N_O in a-In2O3, in place of an O atom that was bonded to four In atoms at 2.12, 2.15, 2.17 and 2.47 Å by DD-PBE0 (remark: a learned potential made the glass; not checked against measurements, and a related check on crystals missed; a single hole may be bound too weakly; one site in one model) -> charge-state transition level (-1/0) under the CBM 0.70 eV, charge-state transition level (-1/0) referenced to the VBM 1.96 eV
amorphous-phase InGaZnO4, O atom (neighbours Ga at 1.85 Å (which has 4 O), Ga at 1.89 Å (4 O), Zn at 1.93 Å (4 O); 3.27 Å from the defect) at an O vacancy (charge +2; the missing O was bonded to 2 In and 1 Zn; nearest metals In at 2.2 Å, Ga at 2.4 Å, Zn at 2.7 Å, Ga at 3.0 Å and In at 3.0 Å), broadening width 1 eV, energies corrected to reproduce the experimental peak in ZnO by r²SCAN with half a core hole (remark: such values missed their lab check; a learned potential made the glass) -> O K-edge absorption onset at a cross section of 0.25 Mb 533.13 eV, O K-edge absorption centroid position in the 528–548 eV window 539.07 eV, energy of the sole O K-edge XANES peak 537.6 eV
aqueous oxidation of the Si-Si bond of SiH(SiH3)2-SiH3 (a cluster model of silicon) by H2O2 with F⁻, 1 mol dm⁻³ preassociated etchant, 3 further water molecules treated explicitly, oxidation in more than one elementary step by r²SCAN-D4/SMD//B3LYP-D4 (remark: this method missed its lab check; the change with temperature is unreliable) -> log10 of the reaction rate per bond in 1/s from the Eyring equation at 80 °C with the preassociated etchant complex at 1 M 1.9
amorphous Si3N4 with 4.3 NH2 and 4.3 NH per nm², I atom (bonded to Si of the surface; accepting an H bond from N) of reacted HfI4 (split into HfI3 (on N) and I (on Si)), coverage 0.86 per nm² by r²SCAN+rVV10 (remark: one small patch, and a learned potential made the glass; the surface is metastable, as it has a lower form; other products may be lower) -> bond length between adsorbate I and surface Si 2.46 Å, H···A distance as acceptor A in N–H···A 2.84 Å, z − z(top heavy atom of the adsorbate-free surface) 0.8 Å
a-InGaZnO (In:Ga:Zn = 1:2:1), O atom (bonded to 1 In, 1 Ga and 1 Zn at 1.80 to 2.06 Å), melt-quench model no. 3, without defects by HSE06 on r²SCAN geometries (remark: such values missed their lab check; a learned potential made the glass) -> oxygen-17 quadrupolar coupling C_Q 5.44 MHz
near-interfacial nitrogen vacancy in the Al2SiO5/GaN(0001) system, 1.5 Å into the GaN from interface 1, the Ga face, (0001), of GaN against Al2SiO5, total charge +1, reaction: the N vacancy + H2 → 2 H on its cations by HSE06 hybrid DFT (remark: one path at one site in one model; not checked against measurements) -> activation energy of the forward reaction 0.34 eV, reverse activation energy 1.66 eV, energy change of the reaction (products minus reactants) -1.32 eV
5-layer stack of GaSe in AbbA BccB CaaC AbbA BccB stacking, stacking notation starts at the bottom, capitals mark anions by optB86b-vdW (remark: not checked against measurements) -> separation of the closest atomic planes of layers 1 and 2 (numbered bottom to top) 3.213 Å, separation of the closest atomic planes of layers 2 and 3 (numbered bottom to top) 3.206 Å, separation of the closest atomic planes of layers 3 and 4 (numbered bottom to top) 3.205 Å, separation of the closest atomic planes of layers 4 and 5 (numbered bottom to top) 3.213 Å
amorphous ternary oxide containing gallium and zinc in a mole ratio of 1 to 2, O atom (bonded to 2 Ga and 1 Zn; 2.46 Å from the defect) at an O vacancy holding one H (charge -1; as H on metal; the missing O was bonded to 1 Ga and 3 Zn; nearest metals Zn at 1.5 Å, Zn at 1.6 Å, Zn at 1.8 Å, Zn at 2.0 Å and Zn at 3.3 Å) by r2SCAN meta-GGA (remark: not checked against measurements; a learned potential made the glass; metals trap two of the electrons, and in HSE06 such forms are almost never as stable as charge +1; without the cell's charged background, about 0.2 eV higher per unit of positive charge; with the core hole its sign may differ) -> initial-state contribution to the O 1s binding energy shift from the average over O atoms in the defect-free film 0.00 eV, initial-state contribution to the O 1s binding energy shift, referenced to the same atom with no defect present -0.09 eV
fluorinated silica glass (SiOF) at 7 at.% F (simulated as Si36F8O68), one NH3 molecule by r²SCAN on r²SCAN+rVV10 geometries (remark: not checked against measurements; the glass is a bond-switching model) -> incorporation energy at the lowest-energy site (relative to the isolated gas species, negative if bound, median of 5 supercells) -0.39 eV
clean Cu(111) surface, band of the bend of NH bonded to C and two Cu (the 2nd highest in wavenumber of 4 such; one mode per cell) at the reacting site after the step aniline → NHPh* + H* (aniline dissociates at a bond to H), 0.9 nm² surface cell by r²SCAN+rVV10 (remark: not checked against measurements; the product may have lower forms) -> out-of-plane IR intensity per cell 2.4 km/mol
rutile GeO2 (space group P42/mnm), germanium vacancy (V_Ge), charge 0, spin 1, about Cs symmetry, nucleus: O with 1 O at 1.23 Å and 2 Ge at 2.13 to 2.17 Å, 1.23 Å from the atom with the most spin by DD-PBE0 on HSE06 geometries (remark: a lower, rearranged state exists; the state is in doubt; the ground state is unsure) -> Fermi contact hyperfine coupling a_iso of ¹⁷O -20.9 MHz, anisotropic ¹⁷O hyperfine coupling constant b (A∥ = a + 2b) 23.3 MHz, ¹⁷O quadrupolar coupling constant C_Q -12.3 MHz, ∫(ρ↑ − ρ↓) dV over the atom's Voronoi cell 0.489 electrons
CHCHCHCH adsorbed on θ-CuAl2(001) with Al termination by r²SCAN+rVV10//rev-vdW-DF2 (remark: the same calculation in rev-vdW-DF2 missed its lab check) -> formation energy w.r.t. CH4(g) + H2(g) 4.82 eV
AlSb (space group F-43m), Sc_Al at the ISF on the (111) plane, charge q = 0, vs. the same site in the bulk crystal by HSE06 on r²SCAN geometries (VASP) (remark: not checked against measurements) -> E_site at d = 0.5 Å from the fault center (cation-face side, hexagonal layer) -0.068 eV, relative defect energy ΔE at a hexagonal (h) site 3.1 Å from the fault mid-plane towards the anion-polar face -0.038 eV
H-terminated GaN(0001), reaction H* + H* → H2(g) (recombinative desorption) at two neighbouring top atoms (In-H and Ga-H), H adatoms at 0.75 per surface atom, 1.05 nm² cell by ωB97M-V//r²SCAN+rVV10 (remark: not checked against measurements) -> reaction energy ΔE_r to the isolated products 1.75 eV, energy of reaction to the adsorbed products (desorption not included) 1.52 eV, energy of desorption of the gaseous product 0.24 eV
single gas-phase pair of neutral H and K atoms, lowest-lying state found, measured from the free-atom dissociation limit by scalar-relativistic Hartree-Fock (remark: not checked against measurements) -> V(r = 0.05 Å) 3926.3 eV, V(r = 0.07 Å) 2517.3 eV, V(r = 0.1 Å) 1509.0 eV, V(r = 0.125 Å) 1069.6 eV, V(r = 0.15 Å) 797.9 eV, V(r = 0.2 Å) 495.2 eV
single gas-phase pair of neutral P and Hg atoms, lowest-energy state found, separate α and β spatial orbitals by scalar-relativistic LDA (remark: unlike r2SCAN's) -> net unpaired electron count at an internuclear distance of 2.2 Å 1
porous OSG (SiCOH) with CH3/Si = 2/3 (Si27C18O45H54 cell), one triplet O2 molecule, bottleneck geometry for a single cell: centre to nearest atom of the empty glass 2.79 Å, shortest guest–glass separation O···H 2.81 Å by r²SCAN+rVV10 (remark: the glass is a bond-switching model; the search can miss sites where the gas takes an electron or reacts; the top is approximate, as no saddle converged) -> hopping distance for the barrier crossing 3.0 Å, greatest start-to-end displacement of an atom of the glass matrix in the activated hop 0.1 Å, energy barrier for that single jump from its higher-energy side at coarser settings 0.01 eV, single-hop migration barrier from the deeper site (coarser settings) 0.02 eV
the aqueous equilibrium [Ge(OH)6]²⁻ + C6H6O2 ⇌ [Ge(C6H4O2)(OH)4]²⁻ + 2 H2O, ligand, in any protonation state: catecholate by PBE0-D3(BJ)/SMD//B3LYP-D4 with 12 explicit outer waters (remark: not checked against measurements, and ωB97M-V/SMD's mean absolute error on binding constants is 1.8 log units) -> log_10 K (25 °C) 11.3
Ni_i in amorphous Si3N4, charge q = +1, average of all cells by HSE06 on r²SCAN geometries (remark: not checked against measurements; a learned potential made the glass; the guest binds to a flaw of the glass in some cells; a lower path may be missing) -> migration energy barrier to a distance of 10 Å, referenced to the lowest site 2.48 eV
ScAl (space group Pm-3m) by RPBE on rescaled r²SCAN geometries -> enthalpy of formation -0.4 eV/atom
amorphous SiO2 with 4.1 OH groups/nm², Cl atom (in a molecule with no bond to the surface; bonded to Hf; accepting 2 H bonds from O) of intact adsorbed HfCp2Cl2, adsorbed at a surface density of 0.69 × 10¹⁴ per cm² by PBEsol ΔSCF on r²SCAN+rVV10 geometries (remark: its lab check passed, but had no case like this; one small patch, and a learned potential made the glass; the surface is metastable, as it has a lower form) -> Cl 2p3/2 core-electron binding energy (CEBE) from the adsorbate-free substrate's vacuum level on a scale anchored to one measured line 204.54 eV
single gas-phase pair of neutral Ga and Y atoms, lowest-lying state found, measured from the free-atom dissociation limit by scalar-relativistic MP2 (remark: not checked against measurements) -> V(r = 1.5 Å) 18.02 eV, V(r = 1.6 Å) 12.09 eV, V(r = 1.8 Å) 5.305 eV, V(r = 2 Å) 2.098 eV, V(r = 2.2 Å) 0.316 eV
interstitial O in a non-crystalline In-Ga-Zn mixed oxide (In:Ga:Zn = 2:3:1 by moles of metal), at a site where it rests at charge 0 as a peroxide ion, with O bonded to Ga at 2.11 Å, In at 2.20 Å, In at 2.54 Å, and O bonded to Ga at 2.16 Å, In at 2.17 Å, In at 2.48 Å, Fermi level at the conduction band minimum, against ½O2 by r2SCAN meta-GGA (remark: a learned potential made the glass; not checked against measurements, and a related check on crystals missed; a single hole may be bound too weakly; one site in one model; includes a lasting rearrangement of the glass; a lower form of another sort isn't counted) -> formation energy in charge state -1 0.02 eV
gas-phase dissociation Ru(EtCp)Me(CO)2⁻ → Ru(EtCp)(CO)2⁻ + CH3 by ωB97M-V//ωB97X-D3(BJ) (remark: not checked against measurements) -> ΔE of dissociation at 0 K 0.70 eV
3C-SiC (space group F-43m), yttrium dopant on a carbon site (Y_C), charge state +3, off-center Y, free-carrier scattering neglected, defect concentration 1×10²⁰ cm⁻³ by r²SCAN + T-matrix and Boltzmann transport (remark: this method missed its lab check on dopants that give free carriers; the defect's scattering is probably a little low) -> mean phonon scattering rate at 2 THz due solely to defect-induced IFC changes 0.64 ns⁻¹, mean phonon scattering rate at 3 THz due solely to defect-induced IFC changes 8.3 ns⁻¹, mean phonon scattering rate at 4 THz due solely to defect-induced IFC changes 230 ns⁻¹, mean phonon scattering rate at 6 THz due solely to defect-induced IFC changes 110 ns⁻¹, mean phonon scattering rate at 8 THz due solely to defect-induced IFC changes 220 ns⁻¹, mean phonon scattering rate at 12 THz due solely to defect-induced IFC changes 180 ns⁻¹
gaseous triethylarsine (AsEt3), C atom (bonded to 3 H and C; one of 3 alike), isolated gas-phase molecule by r²SCAN+rVV10 -> C–H bond length 1.09 Å, bond distance R(C–C) 1.52 Å
gas-phase reaction Si(OCH3)3(CH2CH2CH3) + Si(CH3)(OSiH3)3 → Si(CH3)(OCH3)2(CH2CH2CH3) + Si(OCH3)(OSiH3)3, second reactant: a molecular model of a methyl; surface modeled: a low-k organosilicate by ωB97X-D3(BJ) -> Δ‡S at 298 K and 1 bar (singlet PES, referenced to separated reactants) -268.0 J/(mol K), ZPE contribution to ΔH‡ relative to the separated reactants on the singlet surface 11.8 kJ/mol
HN(CH3)2* → N(CH3)2* + H* on Ni/Si-terminated NiSi(111) by RPBE//rev-vdW-DF2 -> reaction barrier measured from the adsorbed reactant 0.86 eV, TS energy vs. gas-phase reactant 0.14 eV
zinc-blende GaSb, erbium dopant on a gallium site (Er_Ga) by r²SCAN+rVV10 -> minimum Er–Sb interatomic distance in charge state 0 2.92 Å, distance of the Er atom from the lattice site, charge 0 2.29 Å
third transition state in the aqueous cleavage of the Si-O bond of Si(OSiH3)(OH)2-OSiH3 (a cluster model of SiO2) by water (helped by NH4⁺), 3 further explicit waters, etchant at 1 mol/L, associative path; at this point: H transfer by ωB97M-V/SMD//B3LYP-D4 -> bond order (Wiberg) of the Si–O linkage to the departing fragment 0.42, net atomic charge of the silicon centre from intrinsic atomic orbitals 1.86 e, IAO charge q(O) of the leaving atom -0.91 e
host Al-O bond close to the interface of an amorphous Al2O3 film on amorphous InGaZn4O7, 0.9 Å into the amorphous Al2O3 from interface 1, total charge 0, reaction: Al-O + H2 → Al-H + H-O by HISS + transition-state theory with a kT/h prefactor (remark: one path at one site in one model; the reactants have a lower arrangement; not checked against measurements) -> log10 k_f (k_f in s⁻¹, ZPE-corrected) at 125 °C 0.2, log10 k_f (k_f in s⁻¹, ZPE-corrected) at 400 °C 5.6
3C-SiC (F-43m) with N on 3.7% of the Si sites (1.8×10²¹ cm⁻³), periodic array of neutral dopants, at the undoped r2SCAN lattice, site symmetry 3m, no spin-orbit coupling by LAK on r²SCAN geometries (remark: not checked against measurements; the valence band edge is ill-defined) -> calculated majority-spin in-gap impurity band centroid above the valence band edge 1.13 eV, calculated minimum energy E_min of the impurity-derived majority-spin gap states (vs. VBM) 0.69 eV, calculated upper limit of the majority-spin band of impurity gap states above the valence-band maximum (VBM) 1.45 eV, majority-spin in-gap impurity band (IB) filling factor 100 %, weight of the majority-spin in-gap impurity states on the N site 36 %, in-gap IB weight on the NN atoms of N (majority spin, ↑) 35 %